Simulation summary

* KNO3 (R3m), +0.5% biaxial strain in the (10-10) plane: HSE06@PBE calculated smallest direct gap 5.160 eV